DFT results

formula  symmetry  method  volume [Å³/atom]
La$_{8}$Ir$_{24}$Ga$_{15}$Al  Cmm2, No. 35  r2SCAN  17.6
La$_{4}$NiO$_{8}$  Cmmm, No. 65  r²SCAN+U+rVV10  13.6
CaZn$_{2}$  Imma, No. 74  r²SCAN+rVV10  20.3
Ta$_{3}$Al$_{2}$N  P4$_{1}$32, No. 213  PBEsol  14.2